GGA-PBEsol run on MoCs2OBr5 (space group I4mm, tetragonal), under biaxial strain of -1.5% in the (001) plane finished: average volume per atom = 32.4 A^3/atom
PET-OMat-S (machine-learned potential) run on W2MoGeC4 (space group P3m1), -0.5% biaxial strain in the (11-20) plane (remark: without LO-TO splitting) finished: top zone-centre optical mode = 718 cm^-1